formula, space group, system, theory, result
In4NPAs2, R3m, "(11-20) surface, 8.1 Å film", PBEsol, mean nearest-neighbour (NN) spacing 2.407 Å; height difference between the highest and lowest nuclei in the film 7.138 Å; shortest interatomic distance d_min 2.082 Å
TaNSe(001) surface, "P21/c, monoclinic", 11.2 Å thick layer, PBEsol, mean nearest-neighbour (NN) spacing 2.166 Å; height difference between the highest and lowest nuclei in the film 12.32 Å; shortest interatomic distance d_min 1.872 Å
In2TeSe, "R3m, rhombohedral", "freestanding sheet, 1 monolayer", PBE+D3(BJ), mean nearest-neighbour (NN) spacing 2.755 Å; thickness d from the bottommost to the topmost atom 5.492 Å; length of lattice vector a 4.173 Å
LuTiN2(110) surface, "P4/mmm, tetragonal", 4.5 Å thick layer, PBEsol, mean nearest-neighbour (NN) spacing 2.089 Å; height difference between the highest and lowest nuclei in the film 2.422 Å; shortest interatomic distance d_min 1.950 Å
In3P2Sb(100) surface, "Imm2, orthorhombic", 8.6 Å thick layer, PBEsol, mean nearest-neighbour (NN) spacing 2.571 Å; height difference between the highest and lowest nuclei in the film 7.422 Å; shortest interatomic distance d_min 2.514 Å
indium monoantimonide, -, "(110) surface slab, ~9 Å thick, outermost Sb replaced by P", PBE, mean nearest-neighbour (NN) spacing 2.675 Å; thickness d from the bottommost to the topmost atom 6.839 Å; minimum distance d_min from a substitution site to any atom in the rest of the slab 2.579 Å
indium(II) sulfide, "P63/mmc, hexagonal", "freestanding sheet, 2 monolayers", PBE+D3(BJ), mean nearest-neighbour (NN) spacing 2.529 Å; thickness d from the bottommost to the topmost atom 13.28 Å; avg. interlayer spacing 8.106 Å
TiNbO4, I-4m2, "(100) surface, 5.9 Å film", PBE, mean nearest-neighbour (NN) spacing 1.910 Å; height difference between the highest and lowest nuclei in the film 4.786 Å; shortest interatomic distance d_min 1.809 Å